Calculated properties

w-GaN:In with In at 33.3% of cation sites, (0001) film, +3% biaxial strain, one Ga32In16N48 SQS; r²SCAN+rVV10; average Bader charge per Ga atom 1.64 e; average Bader charge per In atom 1.56 e; average Bader charge per N atom -1.62 e
amorphous In-Ga-Zn oxide (In:Ga:Zn = 1:1:2), O atom (neighbours Ga at 1.82 Å (which has 4 O), Zn at 1.89 Å (3 O), In at 2.11 Å (6 O)), defect-free, quenched sample 4, 1 eV broadening, energy scale calibrated to ZnO's measured peak; r²SCAN with a full core hole (remark: such values missed their lab check; a learned potential made the glass); O K-edge XANES onset energy at σ = 0.25 Mb 531.95 eV; center of mass of the O K-edge XAS spectrum between 528 and 548 eV 538.72 eV; E_peak (O K-edge XAS, peak 1 of 3) 533.7 eV; absorption peak position E_peak at the O K edge (peak 2 of 3) 537.0 eV; photon energy at the 3rd of 3 O K-edge absorption maxima 539.3 eV
amorphous InGaZnO4 of low density (5.24 g/cm³), O atom (of a hydroxyl; neighbours In at 2.14 Å (which has 6 O), In at 2.17 Å (5 O); H at 0.967 Å; 0.97 Å from the defect) at interstitial H (charge +1; as a hydroxyl; nearest metals In at 2.6 Å, In at 2.7 Å, Ga at 3.0 Å, Ga at 3.1 Å and Zn at 3.1 Å); r2SCAN (remark: not checked against measurements; a learned potential made the glass; without the cell's charged background, about 0.2 eV higher per unit of positive charge; with the core hole its sign may differ); initial-state ΔBE(O 1s) vs. the O mean in the defect-free film 0.40 eV; change in the atom's initial-state O 1s binding energy on introducing the defect 1.14 eV
O_3≡Si• center near the Si(110)/nitrided SiO2 interface, a-SiO2 side of interface 1, d = 6.1 Å; HISS (remark: one site in one model; the same calculation in HSE06 missed its lab check); +1/0 CTL with respect to the VBM of Si 0.59 eV
TiAs (P63/mmc), r2SCAN structure; r²SCAN with spin–orbit coupling; resistivity–mean free path product for transport along a, constant-λ approximation 21.2 ×10⁻¹⁶ Ω m²; ρλ along the c axis at constant λ 32.8 ×10⁻¹⁶ Ω m²; product of bulk resistivity and electron mean free path ρ_0λ (constant λ, conductivity averaged over directions) 24.0 ×10⁻¹⁶ Ω m²
hexagonal BN, C_B; DD-RSH-CAM (remark: this method missed its lab check); max. stable charge state q 1 e; lowest thermodynamically stable charge state -1 e
bare W(110) slab, C atom (in C8H10O2Ru; bonded to O and Ru, and to 3 W of the surface) of the adsorbed product of the step Ru(dmbd)(CO)3 → Ru(dmbd)(CO)2* + CO* (dmbd = 2,3-dimethylbutadiene), at a coverage of 0.88/nm²; PBEsol ΔSCF on r²SCAN+rVV10 geometries (remark: not checked against measurements; the product may have lower forms); C 1s XPS chemical shift vs. C bonded to O and Ru in the free Ru(dmbd)(CO)3 molecule, corrected by adding the bare surface's work function -3.28 eV
one Hf atom on free-standing monolayer 1H-MoS2 with two neighbouring S vacancies in the upper face, at the transition state for passing through; r²SCAN+rVV10; energy required to deform the sheet 5.34 eV